First-principles data

- beta-Si3N4 (space group P63/m), Sn on Si's site, charge -1, spin 1/2, about Cs symmetry, nucleus: N with 3 Si at 1.74 to 1.77 Å, 3.03 Å from the atom with the most spin: PBEsol on HSE06 geometries (remark: this charge is never the stable one) isotropic ¹⁴N hyperfine coupling a 2.48 MHz, axial ¹⁴N hyperfine coupling b (A∥ = a + 2b) 0.99 MHz, quadrupole coupling eQVzz/h of ¹⁴N -2.27 MHz, net spin on the atom (in its Voronoi cell) 0.042 electrons